Simulation summary

r²SCAN+rVV10 predicts that RuC₄O₄F₆ (space group P1̄) (remark: without LO-TO splitting) has a highest phonon wavenumber at q = 0 (without LO–TO splitting) of 1639 cm⁻¹.

r2SCAN predicts that tetragonal As₂O₅ (remark: signs depend on the cell's orientation) has a Pockels tensor component r41 of 0.42 pm/V.

When MnFeGaO4 (spinel, Fd-3m) is measured, the saturation moment per atom is 0.119 μB (quenched). r²SCAN+U predicts that MnFeGaO4 (space group Imma) has a total magnetic moment per atom of 0.00 μ_B/atom.

r2SCAN predicts that Si (space group I4̄3m) (remark: signs depend on the cell's orientation) has a Pockels tensor component r41 (electronic part) of 0.65 pm/V.

r2SCAN predicts that PtGeTe (space group P2₁3) has a strongest IR peak position of 211 cm⁻¹, a maximum IR mode intensity of 408 km/mol, an infrared intensity sum of 813 km/mol and a highest polar longitudinal optical phonon frequency of 226 cm⁻¹.

HSE06 predicts that Cr₃Ti₄(PO₄)₆ (space group P1̄) has a high-frequency dielectric constant of 3.21, an index of refraction of 1.79, an optical birefringence of 0.050, a reflectivity below the band gap of 0.081 and a high-frequency polarizability α∞ of 43.5 Å³ per formula unit.

r2SCAN gives SrCeO3 (space group Pnma) an average phonon frequency of the Sr atoms of 127 cm⁻¹, an average phonon frequency of the Ce atoms of 168 cm⁻¹ and an average phonon frequency of the O atoms of 314 cm⁻¹.

r2SCAN predicts that IrSiSe (space group P21/c) has a r.m.s. amplitude of vibration of selenium parallel to the a axis at 298 K of 0.061 Å, a u_rms(Se) along b at 298 K of 0.058 Å and a r.m.s. amplitude of thermal vibration of Se along the c-axis at T = 298 K of 0.061 Å.

r²SCAN+U gives FeAl₂O₄ (space group I4₁/amd) an average phonon frequency of the Fe atoms of 209 cm⁻¹, an average phonon frequency of the Al atoms of 419 cm⁻¹ and an average phonon frequency of the O atoms of 507 cm⁻¹.

r²SCAN+rVV10 gives Rb₂ZnCl₄ (space group Pnma) (remark: without LO-TO splitting) a highest phonon wavenumber at q = 0 (without LO–TO splitting) of 320 cm⁻¹.

HSE06 + SOC predicts that mobile electrons in Ba₂GeSe₄ (space group P2₁/m) has a thermopower at room temperature for a doping level of 1e+18 cm⁻³ of -432 μV K⁻¹, a thermopower at room temperature for a doping level of 1e+19 cm⁻³ of -246 μV K⁻¹, a thermopower at room temperature for a doping level of 1e+20 cm⁻³ of -116 μV K⁻¹ and a thermopower at room temperature for a doping level of 1e+21 cm⁻³ of -23 μV K⁻¹.

r²SCAN + SOC predicts that mobile electrons in AgSc(SeO₄)₂ (space group C2/m) has a maximum power factor per unit relaxation time (PF/τ) for Seebeck magnitudes ≥ 100 μV/K at room temperature of 6.8 ×10¹⁰ W/(m K² s).